* AlCuHf [Amm2]: r2SCAN meta-GGA PDOS(EF) of hafnium 5d orbitals per eV per atom of Hf 1.05, PDOS(EF) of copper 3d orbitals per eV per atom of Cu 0.15, PDOS(EF) of aluminum 3p orbitals per eV per atom of Al 0.22
* C4H8Br2N4 [P2_1/c]: r²SCAN+rVV10 electron DOS mass mde 7.5 m0, effective density of states at the conduction band edge at 300 K 5.2e+20 cm^-3, energy separation between the two lowest conduction bands 0.00 eV, mh 31 m0, m*_DOS,h 13 m0, valence band effective density of states Nv at 300 K 1.2e+21 cm^-3
* Ga3CuIr [C2/m]: r2SCAN meta-GGA 11 component of the elastic stiffness tensor in Voigt notation 218 GPa, 12 component of the elastic stiffness tensor in Voigt notation 95.0 GPa, 13 component of the elastic stiffness tensor in Voigt notation 102 GPa, 22 component of the elastic stiffness tensor in Voigt notation 208 GPa, 23 component of the elastic stiffness tensor in Voigt notation 82.8 GPa, 33 component of the elastic stiffness tensor in Voigt notation 212 GPa
* Sn2CoFe [P2/m], tin-119 Mössbauer spectra: r2SCAN meta-GGA average Mössbauer isomer shift (IS) referenced to CaSnO3 or SnO2 1.81 mm/s
* PdAg2Rb2Cl6 [C2/m]: r²SCAN+rVV10 number of electrons in occupied 3p states per Cl atom 5.5, occupied Cl 3p band centre relative to the VBM -2.41 eV
* Na5KSe3 [Cmcm]: r²SCAN with spin–orbit coupling valence-band spin splitting Δv 0.00 meV, valence-band spin-splitting coefficient α 0.00 eV Å, conduction-band spin splitting 0.00 meV, coefficient α of the linear-in-k spin splitting in the conduction band 0.00 eV Å
* CeSrO2Br [Cmc2_1]: r²SCAN+U electron effective mass along [001] 0.38 m0, electron mass parallel to the a-axis 0.39 m0, electron effective mass me* along the b direction 1.7 m0
* Ga3PtTa2 [P6_3/mmc]: r2SCAN meta-GGA imaginary dielectric function ε2 (interband only) at 0.5 eV 62, imaginary dielectric function ε2 (interband only) at 0.75 eV 45, imaginary dielectric function ε2 (interband only) at 1 eV 33, imaginary dielectric function ε2 (interband only) at 1.25 eV 35, imaginary dielectric function ε2 (interband only) at 1.5 eV 23, imaginary dielectric function ε2 (interband only) at 2 eV 17